Simulation summary

With HSE06+D3(BJ), we obtain for triclinic C$_{20}$H$_{10}$N$_{4}$O$_{2}$ (space group P$\bar{1}$) (remark: doubtful: it includes the strain energy of another functional's geometry) an enthalpy of formation of -0.03 eV per atom. Calculations on BaSrPCl (space group R3m) with optB88-vdW yield a CBM effective mass of 0.47 m_0. With rev-vdW-DF2, we obtain for trigonal Pt$_{2}$VSe$_{6}$ (space group P$\bar{3}$m1) an enthalpy of formation of -0.45 eV per atom. With r²SCAN, we obtain for orthorhombic Ag$_{3}$TeSe$_{4}$ (space group Cmmm) (uniaxial [001] strain of +0.5%) an a of 7.909 Å, a lattice parameter b of 7.969 Å, a c-axis lattice parameter of 5.603 Å, a density ρ of 7.214 g/cm3, a mean nearest-neighbour distance of 2.799 Å and a min. Te–1NN distance of 2.802 Å. With PET-MAD-S 1.6 (machine-learned potential), we obtain for orthorhombic ZnAg$_{2}$Br$_{4}$ (space group Aem2) a Hill-averaged shear modulus G$_{H}$ of 4.02 GPa, a Young's modulus (Voigt–Reuss–Hill average) of 11.17 GPa, a ν$_{H}$ of 0.387, a longitudinal acoustic velocity (polycrystalline average) of 2.140 km s⁻¹, a transverse elastic wave velocity in the polycrystal of 0.917 km s⁻¹ and a Debye temperature (elastic) of 99.55 K. Calculations on monoclinic GaZnAgS$_{3}$ (space group Cm) (+1% equibiaxial strain in (001)) with r²SCAN yield a CBM effective mass of 0.19 m_0. Calculations on Ta3Ru4Cu (space group Pmmm) (+2% uniaxial strain along [001]) with PBEsol yield a density of states within about 0.2 eV of the Fermi energy of 0.362 states/eV per atom, a strain energy per atom of 4.053 meV per atom and a stress along the uniaxial loading direction (positive for tension) of 4.588 GPa. With r²SCAN, we obtain for rhombohedral ordered Hg$_{0.4}$Zn$_{0.6}$S (space group R3m) a CBM effective mass of 0.13 m_0. With mBEEF, we obtain for Nb4Zn3 (space group P6/mmm) a theoretical band gap E$_{g}$ of 0.00 eV. With HSE06, we obtain for orthorhombic ordered In$_{0.5}$Ga$_{0.5}$Te (space group I222) (under 0.5 GPa) a theoretical band gap E$_{g}$ of 0.39 eV. Calculations on chalcopyrite CuBSe$_{2}$ (under 12 GPa) with HSE06 yield a theoretical band gap E$_{g}$ of 2.10 eV. With PBEsol, we obtain for monoclinic ordered GaSe$_{0.5}$S$_{0.5}$ (space group P2/m) a density ρ of 4.904 g/cm3, a lattice parameter b of 3.757 Å, a lattice parameter β (conventional cell) of 91.44 deg and a mean bond length between the Ga site and its 4 nearest neighbours of 2.445 Å. Calculations on trigonal FeMn$_{2}$Ba$_{3}$O$_{9}$ (space group P3m1) (+1.5% equibiaxial strain in (0001)) with r²SCAN yield a theoretical band gap E$_{g}$ of 0.00 eV. With PBEsol, we obtain for tetragonal GaHg$_{2}$AgS$_{4}$ (space group I$\bar{4}$2m) (remark: without LO-TO splitting) a maximum zone-center phonon frequency (no LO-TO splitting) of 337 1/cm. Calculations on orthorhombic PbS (space group Cmcm) (under 6 GPa) with rev-vdW-DF2 (remark: doubtful) yield an extinction coefficient at 589 nm of 1.646. Calculations on Ga2Al2N3P (space group Cm) with optB88-vdW yield a theoretical band gap E$_{g}$ of 0.00 eV. With PBEsol, we obtain for KSmO2 (space group R-3m) a density of states within about 0.2 eV of the Fermi energy of 1.584 states/eV per atom, an average electron speed at the Fermi level of 0.528 10⁵ m/s, a spin polarization near E$_{F}$ of 100 % and a largest local spin magnetic moment μ$_{spin}$ of 5.032 Bohr magnetons. With LDA, we obtain for triclinic C$_{4}$H$_{12}$F$_{4}$O$_{2}$Se$_{2}$Sn$_{2}$ (space group P$\bar{1}$) (under 4 GPa) a theoretical band gap E$_{g}$ of 3.51 eV. With rSCAN, we obtain for rhombohedral Sn$_{4}$Pb$_{4}$SeTe$_{7}$ (space group R3m) (under 6 GPa) a theoretical band gap E$_{g}$ of 0.18 eV. Calculations on Mn5FeAu2N2 (space group I4/mmm) with v2-sregTM yield a density of states within about 0.2 eV of the Fermi energy of 0.487 states/eV per atom, a spin polarization near E$_{F}$ of -36.74 % and a largest local spin magnetic moment μ$_{spin}$ of 3.396 Bohr magnetons. With r²SCAN, we obtain for orthorhombic Cs$_{2}$Te$_{3}$ (space group Cmc2$_{1}$) (uniaxial [100] strain of -1%) an a of 8.622 Å, a lattice parameter b of 12.40 Å, a c-axis lattice parameter of 8.768 Å, a density ρ of 4.597 g/cm3, a mean nearest-neighbour distance of 3.222 Å and a min. Cs–1NN distance of 3.845 Å. Calculations on HfNi4S4 (space group I-42m) (+0.5% biaxial strain in the (110) plane) with HSE06 yield a theoretical band gap E$_{g}$ of 0.00 eV. With HSE12, we obtain for tetragonal FeSc$_{2}$Mg (space group P4/mmm) (-2% equibiaxial strain in (001)) a strain energy per atom of 8.829 meV per atom and a ⟨σ$_{∥}$⟩ (tension positive) of -3.652 GPa. Calculations on L21 GaFe$_{2}$Ti (+1.5% equibiaxial strain in (001)) with PBEsol (remark: doubtful: the cells may differ in a second way, such as a distortion that only some of them made, so their differences needn't come from the stated change) yield a density of states within about 0.2 eV of the Fermi energy of 0.860 states/eV per atom.